Calculated properties

m-hafnium oxide, oxygen–hafnium divacancy (VO–VHf), charge -1, spin 1/2, on the O site with 3 Hf at a mean 2.08 Å, about C1 symmetry, nucleus: O with 3 Hf at 2.04 to 2.11 Å, 2.55 Å from the atom with the most spin by PBEsol on HSE06 geometries (remark: this charge is never the stable one; the sign means little, as η is near 1) → e²qQ/h for ¹⁷O -0.71 MHz
MoCl5 adsorption complex on Si0.5Ge0.5(100)-(2x1) at an chlorine coverage of one atom per dimer atom, molecular adsorption, coverage 0.82 nm⁻² by ωB97M-V//r²SCAN+rVV10 (remark: not checked against measurements; one random arrangement of the alloy) → E_ads (negative for stable adsorption) -0.49 eV
hydroxylated monoclinic ZrO2(-111), with 4.5 bridging OH per nm², band of the umbrella of CH3 bonded to Si (3 modes per cell) at the reacting site after the step O-H* + SiMe3(NMe2) → O-SiMe3* + HNMe2, 1.3 nm² cell by GGA-PBEsol (remark: such values missed their lab check in r2SCAN+rVV10; the product may have lower forms) → intensity-weighted mean harmonic frequency 1209 cm^-1
CH3NC(ads) → CH3N(ads) + C(ads) on Mo(321) by optB88-vdW//rev-vdW-DF2 (remark: not checked against measurements) → reaction energy at infinite separation of the adsorbed species -0.63 eV
amorphous InGaZnO4 (cooled at 270 K/ps), O atom (bonded to 2 In, 1 Ga and 1 Zn; 3.55 Å from the defect) at an O vacancy (charge 0; the missing O was bonded to 2 In and 1 Zn; nearest metals Zn at 1.7 Å, In at 1.9 Å, In at 2.4 Å, Zn at 2.9 Å and Zn at 3.1 Å) by LAK on r²SCAN geometries (remark: such values missed their lab check; a learned potential made the glass) → ¹⁷O quadrupolar coupling constant C_Q 2.88 MHz
SiN adsorbed on the Si-terminated TaSi2(10-12) surface by rev-vdW-DF2 → d_min(N–Si), adsorbate N to surface Si 1.81 Å, d_min(N–Ta), adsorbate N to surface Ta 2.17 Å, shortest Si(adsorbate)–Si(surface) bond length 2.60 Å, d_min(Si–Ta), adsorbate Si to surface Ta 2.95 Å, internal N-Si bond length of the adsorbate 1.80 Å
SiCl(CH3)3 on the (0001) surface of cobalt by detailed balance with unit sticking on r²SCAN+rVV10//rev-vdW-DF2 (remark: the same calculation in rev-vdW-DF2 missed its lab check on binding energies) → log₁₀ of the desorption rate coefficient in s⁻¹ at 200 °C 9.5, log₁₀ of the desorption rate coefficient in s⁻¹ at 300 °C 10.5, log₁₀ of the desorption rate coefficient in s⁻¹ at 400 °C 11.2
t-ZrO2:Sc (P42/nmc) with 6.25% Sc on the cation sublattice and 1.56% charge-compensating V_O on the O sublattice, on a (111) polar-phase template at +2% epitaxial strain, in its own energetically favored orientation, one Zr30Sc2O63 quasirandom configuration by r²SCAN (remark: not checked against measurements; the tetragonal cell is distorted, and is tetragonal only on average) → theoretical band-gap energy (counting any defect levels) 4.3 eV